DFT results

When a free-standing (001) slab of polar orthorhombic (Pca21) Hf₀.₅Zr₀.₅O₂ with 6 cation layers (polar c axis, alternating Hf and Zr planes, 2 NH₃ adsorbed on each surface per 26 Å² cell, surfaces labeled by the as-cut polarization) is calculated with HSE06 on r2SCAN+rVV10 geometries (remark: not checked against measurements; the film left that phase as it relaxed, and what it became depends on the search; rough, as the bare film leaves this phase), the ΔE per adsorbed NH₃ with respect to the clean film (negative when adsorption is favored) is -0.637 eV.